| compound | case | method | remark | result |
|---|---|---|---|---|
| β-ZrF₄ (100) surface | ligand transfer F* + Zn(CH3)2 → CH3* + ZnF(CH3), which hands CH3 to a top Zr atom (originally bonded to 6 F), 1.54 nm² cell | ωB97M-V//r2SCAN+rVV10 | not checked against measurements | adsorption energy before reaction (negative if bound) -0.61 eV; ΔE_rxn (separated reactants → separated products) 1.25 eV; reaction energy before product desorption, relative to the separated reactants -0.69 eV; desorption energy of the volatile product 1.93 eV |
| fluorinated alpha-Al₂O₃(0001), 15.3 F/nm² | ligand transfer F* + SiH2Cl2 → Cl* + SiH2FCl, which hands Cl to a top Al atom (originally bonded to 3 O and 3 F), 1.37 nm² cell | ωB97M-V//r2SCAN+rVV10 | not checked against measurements | adsorption energy before reaction (negative if bound) -0.29 eV; ΔE_rxn (separated reactants → separated products, lowest-energy surface configuration found) 0.62 eV |